Crystal, System, Functional, Remark, log10 of the rate constant in s⁻¹ at 100 °C, log10 of the rate constant in s⁻¹ at 200 °C, log10 of the rate constant in s⁻¹ at 300 °C, log10 of the rate constant in s⁻¹ at 400 °C
amorphous SiO2 with 4.1 OH per nm², "reaction O-H* + O-Si(nPr)(OMe)2* → (O)2Si(nPr)(OMe)* + MeOH (later ligand exchange; following O-H* + Si(nPr)(OMe)3 → O-Si(nPr)(OMe)2* + MeOH; the grafted Si is bonded to one O of the surface), 1.45 nm² cell", transition-state theory on rev-vdW-DF2//r2SCAN+rVV10, r2SCAN+rVV10 missed its lab check on barriers; one patch of a glass that a learned potential made, -3.0, 0.0, 1.9, 3.3